Task: estimate the r²SCAN shifted to the HSE06 gap result for K2Mg3SiP4 in C222.
Answer: long-wavelength refractive index 2.46, high-frequency dielectric constant 6.04, n at 589 nm 2.68, birefringence Δn at long wavelengths 0.135, double refraction for 589 nm light 0.175 and threshold energy for direct absorption of 1 per micrometer 2.66 eV

Q: What does r²SCAN+rVV10 give for Na2LiBr3 in Immm?
A: The sodium electric field gradient (Vzz) is 0.075 ×10²¹ V/m², the quadrupole asymmetry parameter for sodium is 0.20, the magnitude of CQ(Na) is 0.189 MHz, the highest ν_NQR(Na) is 0.095 MHz, the lithium electric field gradient (Vzz) is 0.023 ×10²¹ V/m² and the quadrupole asymmetry parameter for lithium is 0.85.